DFT results

Compound & System & Theory & Remark & Mean length of the bonds involved in the stretch [Å] \\
\hline
clean Si(001)-2×1 & band of the antisymmetric Si-H stretch of SiH3 bonded to Si (2 modes per cell) at the reacting site after the step SiH4(g) → SiH3* + H* (at the two atoms of one dimer (bare Si and bare Si)), 2.4 nm² cell & rev-vdW-DF2 & the product may have lower forms & 1.497 \\
α-cristobalite SiO2(101) with 4.9 single silanols per nm² & band of the O-H stretch of hydrogen-bonded OH bonded to Si (one mode per cell) at the reacting site after the step O-H* + Ru(EtCp)(dmpd) → O-Ru(EtCp)* + Hdmpd (dmpd = 2,4-dimethylpentadienyl), 1.6 nm² cell & PBEsol & the product may have lower forms & 0.995 \\